r2SCAN+rVV10 run on Ga3Nb (I4/mmm) finished: shear modulus = 102 GPa, Young's modulus = 246 GPa
r2SCAN+rVV10 run on Ga6ZnCu2Ti3 (I4/mmm) (remark: the magnetic order is undecided) finished: magnetic moment = 0.11 μB per atom
r2SCAN run on AlMgLiSi3As6 (Cc) finished: volume = 22.3 Å³ per atom
r2SCAN+D4 run on molybdenum monosulfide (MoS) (P63/m), neutral S vacancy defect, sulfur chemical potential at its upper limit finished: formation energy = 2.81 eV
r2SCAN run on Na12V4O17 (P1) finished: bulk modulus = 44 GPa
r2SCAN+rVV10 run on WC-type hafnium monosulfide(10-10) surface finished: surface energy = 2.00 J/m²
r2SCAN run on Al3LiK6Ge2O12(0 1 2) surface (P1) (remark: perhaps lowered by a distortion) finished: surface energy = 0.90 J/m²
RPA on RPBE's orbitals, for r2SCAN's lowest face run on Al2CuRh (Cmme) finished: surface energy by the RPA = 1.88 J/m²